Calculations on sodium beta-alumina (Al11NaO17) with optB86b-vdW yield a lattice parameter a of 5.630 angstrom and a unit-cell edge length c of 22.694 angstrom. Experimentally, Al11NaO17 (P63/mmc) has a = 5.59, c = 22.53 Å (β-Al2O3). With GGA-PBEsol, we obtain for Fe2SiO4 [Pnma] a spin magnetic moment of Fe of 3.37 Bohr magnetons. When it is measured, the ordered moment is 4 μB (for Fe, 4.2 K, Fe I site). Calculations on Ta2CaO6 [Pnma] with r2SCAN0 yield a calculated band-gap energy of 6.27 eV. As measured, Ta2CaO6 (phase not stated) has a band gap of 4.0 eV. With RPBE, we obtain for alpha-quartz-type GaAsO4 [P3121] a formation energy of -1.35 eV atom⁻¹. Measurements on it find a formation enthalpy of -240.6 kcal/mol (298 K).